DFT results

Task: estimate the PBEsol result for ordered In₀.₇₅Ga₀.₂₅As₀.₅Sb₀.₃₇₅P₀.₁₂₅ (Fmm2, No. 42).
Answer: ΔE_mix vs. Pmm2 In₃GaAs₂Sb₂ and Pmm2 In₃GaAs₂P₂ 3.205 meV/atom